AlNbRhRu (P4mm) by r²SCAN+SOC (remark: doubtful: it includes the strain energy of another functional's geometry) -> enthalpy of formation -0.7 eV/atom
NaCrSe2 (P-3m1) by PBEsol+DMFT -> largest screened d-shell local moment in the paramagnetic phase 3.234 Bohr magnetons, largest equal-time local magnetic moment of any d shell 3.430 Bohr magnetons
Ni4Pd4Rh (I4/mmm), (110) surface, 22.4-Å-thick slab by DFT-PBEsol -> net magnetic moment μ 0.6 μB/atom
VSn3S8 (R-3m), Sb substituting for S (next to 3 Sn), 1 in 16 by DFT-PBEsol -> a 7.295 Å, length of lattice vector c 18.05 Å, average bond length at the dopant site (3 nearest neighbors) 2.562 Å, relative change in volume per atom 4.491 %